Simulation summary

Q: What does r2SCAN meta-GGA give for orthorhombic RhCuB (Fdd2, No. 43)?
A: The ρλ along the worst axis is 33.0 ×10⁻¹⁶ Ω m².

Task: estimate the r2SCAN meta-GGA result for tetragonal CaZn9Al2 (I41/amd, No. 141).
Answer: ρλ along the worst axis 22.2 ×10⁻¹⁶ Ω m²

Task: estimate the r2SCAN meta-GGA result for tetragonal ScZrIn2 (P4/mmm, No. 123).
Answer: ρλ along the worst axis 20.3 ×10⁻¹⁶ Ω m² and spin polarization P of the electric current 4 %

Q: What does r2SCAN meta-GGA give for tetragonal Mn2RhPd9 (P4/mmm, No. 123)?
A: The ρλ along the worst axis is 14.8 ×10⁻¹⁶ Ω m² and the spin polarization P of the electric current is 45 %.

Q: What does r2SCAN meta-GGA give for tetragonal La2NiPdC (P4/mmm, No. 123)?
A: The ρλ along the worst axis is 26.2 ×10⁻¹⁶ Ω m².

Q: What does r2SCAN meta-GGA give for tetragonal HfZn2In (P4/mmm, No. 123)?
A: The ρλ along the worst axis is 17.1 ×10⁻¹⁶ Ω m².

Q: What does r2SCAN meta-GGA give for Sc4RhPd5 (C2/m)?
A: The ρλ along the worst axis is 22.2 ×10⁻¹⁶ Ω m².

Q: What does r2SCAN meta-GGA give for tetragonal Li4Pd3 (I4/mmm, No. 139)?
A: The ρλ along the worst axis is 16.9 ×10⁻¹⁶ Ω m².

Task: estimate the r²SCAN+rVV10 result for BaPtSb (P-6m2).
Answer: ρλ along the worst axis 61.0 ×10⁻¹⁶ Ω m²

Task: estimate the r2SCAN meta-GGA result for tetragonal AuSn3P2 (I4/mmm, No. 139).
Answer: ρλ along the worst axis 14.4 ×10⁻¹⁶ Ω m²

Task: estimate the r2SCAN meta-GGA result for YSc3 (Imm2).
Answer: ρλ along the worst axis 28.7 ×10⁻¹⁶ Ω m² and spin polarization P of the electric current 12 %

Task: estimate the r²SCAN+rVV10 result for MgSb3 (Cmcm).
Answer: ρλ along the worst axis 33.4 ×10⁻¹⁶ Ω m²